[HSE06 on r2SCAN geometries] Ga₂O₃ in the amorphous state, O atom (bonded to 3 Ga; 3.19 Å from the defect) at an O vacancy holding one H (charge +1; as H on metal; the missing O was bonded to 3 Ga; nearest metals Ga at 1.7 Å, Ga at 1.9 Å, Ga at 2.3 Å, Ga at 3.0 Å and Ga at 3.7 Å) (remark: such values missed their lab check; a learned potential made the glass): electric quadrupole coupling constant C_Q of the O-17 nucleus = 5.13 MHz
[r2SCAN meta-GGA] S-doped AlAs (F-43m, 3.4×10²⁰ cm⁻³, 1.56% of As sites substituted), periodic dopants in the neutral charge state, lattice vectors of the r2SCAN-relaxed undoped host, spin-orbit effects omitted (remark: not checked against measurements): VBM shift upon doping, with host-core alignment = -0.022 eV, retained spectral weight at the valence band maximum (VBM) = 97 %, S-projected weight of the valence-band edge = 0.3 %, CBM shift upon doping, with host-core alignment = -0.032 eV, spectral weight retained by the conduction band edge = 98 %, sulfur character of the conduction band edge = 2.2 %
[DD-r2SCAN] α-quartz silica, C_O–P_Si pair, overall spin moment 0 μB when the defect charge is +3, 1 μB when it is +2 (remark: one charge is never the lowest (negative U); the pair isn't bound at some charges; an unsure charge correction; such values missed their lab check): reorganization energy in charge state +3, from the optimized geometry of charge state +2 = 2.14 eV, reorganization energy in charge state +2, from the optimized geometry of charge state +3 = 2.94 eV
[CCSD(T)//ωB97X-D3(BJ)] gas-phase dissociative ionization e⁻ + AlMe3(NMe3) → AlMe3⁺ + NMe3 + 2 e⁻ (remark: not checked against measurements): thermochemical reaction threshold ΔE(0 K) = 10.22 eV